UBiTe (P4/nmm), +1% biaxial strain in the (001) plane by rVV10 → density of states within about 0.2 eV of the Fermi energy 1.379 states/eV per atom, spin polarization ratio near the Fermi energy 84.39 %, largest local magnetic moment (spin contribution) 2.603 μB, energy relative to the unstrained structure 2.710 meV/atom, mean in-plane normal stress in the tension-positive convention 1.321 GPa